Computed values

When two H sitting in one O vacancy of amorphous In-Ga-Zn oxide having In:Ga:Zn = 2:1:1 (mean of the values at the individual sites) is calculated with HISS (remark: a learned potential made the glass; not checked against measurements; a larger cell would probably lower r2SCAN's barrier at some sites), the lowest activation energy E_a for forming H2 from two metal–hydrogen bonds in one step (charge 0) is 1.67 eV.
When two H sitting in one O vacancy of amorphous In-Ga-Zn oxide having In:Ga:Zn = 5:1:6 (mean of the values at the individual sites) is calculated with HISS (remark: a learned potential made the glass; not checked against measurements), the E_a,min of a single metal-to-metal H hop, q = 0 is 0.71 eV.